Bi at an Pd site in a-Pd80Si20, averaged over the different sites; PBEsol on r2SCAN geometries (remark: not checked against measurements; a learned potential made the glass; some hops differ from the host atom's; sites were chosen for an easy hop of the host's atom); vacancy binding energy, Eb, with a neighbouring Pd vacancy (positive if attractive): 0.47 eV